DFT results

α-quartz SiO2(0001) with 9.7 F per nm², etch step (*O)SiF3 + FNO(g) → *ONO + SiF4(g) (FNO breaking the last Si-O back bond; once the site has reacted with 1 HF), 1.44 nm² cell by r2SCAN+rVV10 (remark: not checked against measurements) -> adsorption energy before reaction (negative if bound) -0.27 eV, reaction energy (from the separated reactants to the separated products) -0.11 eV, reaction energy (from the separated reactants to the adsorbed products, before desorption) -0.47 eV, desorption energy of the gaseous product 0.36 eV
InGaZnO4 (amorphous, low density, 5.53 g/cm³), O atom (neighbours Ga at 1.85 Å (which has 4 O), Zn at 2.00 Å (4 O), In at 2.06 Å (4 O); 2.88 Å from the defect) at interstitial H (charge -1; as H on metal; nearest metals Zn at 1.7 Å, In at 1.9 Å, Ga at 3.1 Å, Ga at 3.4 Å and Zn at 3.4 Å) by HSE06 on r2SCAN geometries (remark: such values missed their lab check; a learned potential made the glass; usually not the lowest form at this charge) -> quadrupole coupling C_Q of ¹⁷O 4.80 MHz, field-gradient asymmetry η 0.48
amorphous In-Ga-Zn oxide (In:Ga:Zn = 2:1:1), O atom (bonded to 3 In; 3.16 Å from the defect) at an O vacancy holding one H (charge -1; as H on metal; the missing O was bonded to 3 In and 1 Zn; nearest metals Zn at 1.9 Å, In at 2.2 Å, In at 2.2 Å, In at 2.8 Å and Zn at 3.5 Å) by HSE06 on r2SCAN geometries (remark: such values missed their lab check; a learned potential made the glass; it may ionize in a larger cell; metals trap two of the electrons, and in HSE06 such forms are almost never as stable as charge +1) -> quadrupole coupling C_Q of ¹⁷O 5.33 MHz
the reaction Ru(C6H6)(chd)* → Ru(cyclo[CH2CHCHCHCHCH])(C6H6)* + H* on Ru(0001) precovered with 5.0 O per nm², 1.59 nm² cell, chd: 1,3-cyclohexadiene by harmonic transition-state theory on optB88-vdW//rev-vdW-DF2 (remark: the same calculation in rev-vdW-DF2 missed its lab check on clean surfaces' barriers; any barrier to entering the layer is left out; may be too fast, as any rise to the separated fragments isn't counted) -> log10 of the reaction probability per collision from the gas (300 °C, if the layer doesn't block it) -1.7
unpassivated, adsorbate-free Si(001) surface, 2×1, reaction PH3(g) → PH2* + H* (dissociative adsorption; PH2 goes to the Si atom and H to the Sb atom) at the two atoms of one dimer (bare Si and bare Sb), periodic surface cell, 2.36 nm² by transition-state theory on HSE06-D3(BJ)//r2SCAN+rVV10 (remark: r2SCAN+rVV10 missed its lab check on barriers; its electronic state is in doubt; the adsorbed state is at another site) -> log10 of the rate constant of crossing the barrier in s⁻¹ (from the adsorbed state, 400 °C) 1.7, log10 of the rate constant of crossing the barrier in s⁻¹ (from the adsorbed state, 600 °C) 4.2, log10 of the rate constant of crossing the barrier in s⁻¹ (from the adsorbed state, 800 °C) 5.8, log10 of the rate constant of crossing the barrier in s⁻¹ (from the adsorbed state, 1000 °C) 6.9
gas-phase reaction Mo(CO)5(py) → Mo(CO)4(py) + CO, py: pyridine by a collision-limit estimate on ωB97M(2)//PBE0-D3(BJ) (remark: not checked against measurements) -> log10 of an upper bound on the high-pressure rate constant in s⁻¹ (200 °C) 2.0, log10 of an upper bound on the high-pressure rate constant in s⁻¹ (300 °C) 4.9, log10 of an upper bound on the high-pressure rate constant in s⁻¹ (400 °C) 7.0
NH2/H-terminated Si(100)-(2×1) (one of each per dimer, all NH2 on the same side of the dimer row), Hf atom (bonded to 4 Cl, and to 2 N of the surface) of intact adsorbed HfCl4, adsorbed at an areal density of 0.85/nm² by PBEsol ΔSCF on r2SCAN+rVV10 geometries (remark: its lab check passed, but had no case like this; its calibration, in a metal, may not carry over; less sure, as electrons probably drifted into a level that the hole pulls down; less sure for a transition metal in a compound) -> core-level Hf 4f7/2 binding energy (from the vacuum level of the adsorbate-free surface, calibrated to one measured line) 20.78 eV
clean (111) surface of copper, surface Cu atom (bonded to 9 Cu, and to N of the adsorbate; 0.2 Å above the adsorbate-free surface's top heavy atom) beside intact adsorbed pyridine, adsorbed at an areal density of 1.14/nm² by r2SCAN on r2SCAN+rVV10 geometries -> Bader charge of Cu (ground state) 0.17 e, Bader charge of Cu (with the core hole, counting its charge) 0.67 e
bare molybdenum(110), reaction Et2S → C2H5S* + C2H5* (Et2S = diethyl sulfide), 1.12 nm² supercell, gas pressure 10 Pa by transition-state theory on r2SCAN+rVV10 (remark: this method missed its lab check on sticking probabilities; with estimated vibrations) -> log10 of the prefactor of the reaction from the adsorbed state in s⁻¹ (250 °C) 13.2, log10 of the rate constant of the reaction from the adsorbed state in s⁻¹ (250 °C) 6.6
gaseous (CH2SiH3)2, name: 1,4-disilabutane by binary-encounter-Bethe (BEB) theory on Hartree-Fock orbitals with an ωB97M-V threshold (remark: not checked against measurements) -> total electron-impact ionization cross section at 12 eV 0.273 Å², total electron-impact ionization cross section at 15 eV 1.70 Å², total electron-impact ionization cross section at 20 eV 5.06 Å², total electron-impact ionization cross section at 30 eV 9.84 Å², total electron-impact ionization cross section at 50 eV 13.2 Å², total electron-impact ionization cross section at 70 eV 13.6 Å²
gas-phase abstraction Ta((CH3)3CN)(N(CH3)2)3 + H → Ta((CH3)3CN)(CH3NCH2)(N(CH3)2)2 + H2 by ωB97M-V//ωB97X-D3(BJ) (remark: this method missed its lab check on activation energies) -> activation enthalpy at 298 K (from separated reactants, doublet path) 15.5 kJ/mol
the gas-phase ion-pair formation e⁻ + Sc(OH)2 → Sc(OH)⁺ + OH⁻ + e⁻ by r2SCAN-D4//ωB97X-D3(BJ) (remark: not checked against measurements) -> thermochemical threshold energy at 0 K 9.73 eV